Calculated properties

compound; space group; system; theory; result
ScLa2Ge2; P4/mbm; (100) face, 7.5 Å thick; DFT-PBEsol; DOS near E_F (about ±0.2 eV) 1.286 states/eV per atom
In2Pt3Sb; Cmcm; (010) face, 3.5 Å thick; DFT-PBEsol; DOS near E_F (about ±0.2 eV) 0.374 states/eV per atom
CoIrTi6; I4/mmm; (100) face, 10.6 Å thick; DFT-PBEsol; "DOS near E_F (about ±0.2 eV) 1.144 states/eV per atom; largest single-site spin moment (m_max) 0.000 μB"
SnInSb; P3m1; (11-20) face, 10.7 Å thick; DFT (LDA); DOS near E_F (about ±0.2 eV) 0.441 states/eV per atom